Compound, Functional, Remark, Site-to-site spread (1σ) in the (+1/-1) defect level with only the hydride included in charge state -1 [eV]
H at an interstitial site in amorphous InGaZnO₄ formed by cooling at 270 K/ps, HISS, a learned potential made the glass; not checked against measurements, 0.20